{"formula": "CaLaCd2", "sg": "Fm-3m, No. 225", "case": "neutral lanthanum antisite on the cadmium site, 32-atom cell", "xc": "WC", "density of states within about 0.4 eV of the Fermi level [states/eV per atom]": 0.841}
{"formula": "LuRu2Si2", "sg": "I4/mmm, No. 139", "case": "neutral lutetium monovacancy, 25-atom cell", "xc": "DFT (PBEsol)", "density of states within about 0.4 eV of the Fermi level [states/eV per atom]": 0.503}
{"formula": "AlB2-type NbB2", "xc": "r2SCAN meta-GGA", "density of states within about 0.4 eV of the Fermi level [states/eV per atom]": 0.323, "highest zone-centre vibration of the computed cell [cm⁻¹]": 781.5}
{"formula": "AgAl", "sg": "P3m1, No. 156", "xc": "r2SCAN meta-GGA", "density of states within about 0.4 eV of the Fermi level [states/eV per atom]": 0.310}